Simulation summary

compound; space group; case; method; remark; result
InGaZnO₄; P2/m; Re(Ga), ordered rows of gallium and zinc, defect charge +4; r²SCAN; -; "mean net Bader charge of 3 oxygen atoms located 1.8 Å from the center of the defect (algebraically lower of 2 site types there) -1.01 e; q_Bader(O) for one atom 1.8 Å from the defect center (higher of 2 distinct values at this distance) -0.96 e; net Bader charge of one oxygen atom located 2.1 Å from the centre of the defect -1.24 e; net Bader charge of one gallium atom located 3.3 Å from the centre of the defect 1.90 e; Zn Bader charge averaged over 2 atoms located 3.4 Å from the center of the defect 1.32 e; Ga Bader charge averaged over 2 atoms located 3.5 Å from the center of the defect 1.92 e"
amorphous SiO₂ with 4.1×10¹⁴ OH/cm²; -; "reaction [C4H10O2Si]H* + HfCp(NMe2)3 → [C4H10O2Si]Hf(C5H5)(NMe2)2* + HNMe2 (HfCp(NMe2)3 = (cyclopentadienyl)tris(dimethylamido)hafnium) at a full inhibitor layer of butyltrihydroxysilane (bound by Si(nBu)(OH)3 + H* → SiC4H11O2* + H2O; 2.8 per nm²), 10 Pa gas pressure, 1.45 nm² cell"; transition-state theory on HSE06-D3(BJ)//r²SCAN+rVV10; "not checked against measurements; from a constrained structure, not a true saddle; one patch of a glass that a learned potential made; the slab has a lower form; the true top may be higher; with estimated vibrations"; "Arrhenius activation energy of the reaction from the adsorbed state at 250 °C 0.73 eV; common logarithm of the forward reaction rate coefficient (per second, from the adsorbed state) at 250 °C 3.2; log10(k_rev/s⁻¹) at 250 °C -0.2; log10 γ (γ = reaction probability per collision) at 250 °C -7.4"